Computed values

formula & space group & system & method & remark & substitution energy [eV] \\
\hline
fluorite-type CoSi2 & Fm-3m & Nb substituting for Si, 1 in 16 & r2SCAN+SOC & - & 0.57 \\
InGa₃N₄ & P3m1, no. 156 & cadmium incorporated on the gallium sublattice (site 3 of 6), 1 out of 18 & DFT-LDA & doubtful: it includes the strain energy of another functional's geometry & 3.46 \\
W₂MoVS₈ & Imm2, no. 44 & arsenic incorporated on the sulfur sublattice (site 3 of 4), 1 out of 16 & HSE06+D3(BJ) & doubtful: the cells may differ in a second way, such as a distortion that only some of them made, so their differences needn't come from the stated change & 2.44 \\
Ti₃TaGa₂N₂ & P3m1, no. 156 & manganese incorporated on the titanium sublattice (site 2 of 3), 1 out of 12 & DFT (PBEsol) & - & 2.23 \\
TaIrSi & F-43m, no. 216 & ruthenium incorporated on the iridium sublattice, 1 out of 16 & SG4 & - & 1.46 \\
Cu3NbSeTe3 & R3m & Cl substituting for Se, 1 in 4 & r2SCAN meta-GGA & - & 1.04 \\
Si₂CGe & Pmc2₁, no. 26 & lead incorporated on the silicon sublattice (site 1 of 4), 1 out of 16 & r2SCAN meta-GGA & doubtful: the cell, or its vacuum, may be too small for this result & 2.11 \\
KBa2BiO & P2/m & Cl substituting for O, 1 in 6 & TM & doubtful: it includes the strain energy of another functional's geometry & 1.47 \\
L12 TiPd₃ & - & cadmium incorporated on the palladium sublattice, 1 out of 24 & DFT (PBEsol) & - & 1.60 \\
RhNi₂Al₃ & P4/mmm, no. 123 & silver incorporated on the nickel sublattice, 1 out of 8 & r2SCAN meta-GGA & - & 1.70 \\
SrCaHgP2 & Cmc21 & Na substituting for Sr, 1 in 6 & MACE-MPA-0 (machine-learned potential) & - & 1.71 \\
XA-type Mn₂CoGa & - & silver incorporated on the manganese sublattice (next to 4 Co and 4 Mn), 1 out of 16 & PET-OMat-S (machine-learned potential) & - & 1.91 \\
Rb₂AgBr₃ & Pnma, no. 62 & lead incorporated on the silver sublattice, 1 out of 8 & optPBE-vdW & doubtful: it includes the strain energy of another functional's geometry & 1.00 \\
A15 V₃Ir & - & lithium incorporated on the iridium sublattice, 1 out of 8 & HSE06 hybrid DFT & - & 4.73 \\
alpha-PbO2 & Pbcn & Ge substituting for Pb, 1 in 8 & DFT-LDA & doubtful: it includes the strain energy of another functional's geometry & -1.95 \\
beta-NaFeO2-type magnesium tin nitride & - & vanadium incorporated on the tin sublattice, 1 out of 8 & r2SCAN meta-GGA & - & -2.00 \\